Simulation summary

PBE run on Nb2AsP (space group Pc), +0.5% uniaxial strain along [010] finished: E(ε) − E(0) = 0.390 meV per atom, uniaxial stress σ (positive in tension) = 1.611 GPa
SevenNet-l3i5+D3(BJ) (machine-learned potential) run on tetragonal water (H2O) (space group P42nm), ε_[001] = +3.6%, uniaxial finished: E(ε) − E(0) = 0.486 meV per atom, uniaxial stress σ (positive in tension) = 0.664 GPa
MACE-MPA-0 (machine-learned potential) run on SnBiSbTe4, 2D slab, -1% in-plane biaxial strain finished: E(ε) − E(0) = 1.162 meV per atom, mean normal membrane stress (tension positive) = -0.783 N/m
SevenNet-l3i5 (machine-learned potential) run on monoclinic ordered Ge0.5Si0.5OS (space group C2), applied [010]–[100] shear of +0.75% finished: E(ε) − E(0) = 0.120 meV per atom, shearing stress = 0.261 GPa
PBEsol run on monoclinic GeSiN2O (space group Cm), ε_biax = +2% in the (001) plane, all other strains zero (remark: doubtful) finished: E(ε) − E(0) = 9.302 meV per atom
PET-OMat-S (machine-learned potential) run on ordered Hf0.5Zr0.5Se2, 2D slab, +0.8% in-plane biaxial strain finished: E(ε) − E(0) = 1.245 meV per atom, mean normal membrane stress (tension positive) = 0.594 N/m
GFN1-xTB (tight binding) run on monoclinic In2Ga3AlP6 (space group Cm), biaxially strained by +1.6% in the (100) plane finished: E(ε) − E(0) = 4.984 meV per atom, ⟨σ∥⟩ (tension positive) = 2.114 GPa
GFN1-xTB (tight binding) run on wurtzite gallium phosphide, ε_[11-20] = +2.4%, uniaxial finished: E(ε) − E(0) = 4.028 meV per atom, uniaxial stress σ (positive in tension) = 2.355 GPa
PBEsol run on anatase-type ZrO2 (space group I41/amd), -1% biaxial strain in the (110) plane finished: E(ε) − E(0) = 1.647 meV per atom, ⟨σ∥⟩ (tension positive) = -1.697 GPa
rigid-ion Morse (force field) run on trigonal Mn2NiO3 (space group P-3m1), -2.4% strain along [0001], no Poisson relaxation finished: E(ε) − E(0) = 4.995 meV per atom, uniaxial stress σ (positive in tension) = -6.541 GPa
LDA run on monoclinic GeSi2O6 (space group C2), +3% strain along [100], no Poisson relaxation (remark: doubtful: it includes the strain energy of another functional's geometry) finished: E(ε) − E(0) = 10.03 meV per atom
rev-vdW-DF2 run on SnGeSb4Te8 (space group P2/m), +0.75% uniaxial strain along [100] finished: E(ε) − E(0) = 0.291 meV per atom, uniaxial stress σ (positive in tension) = 0.396 GPa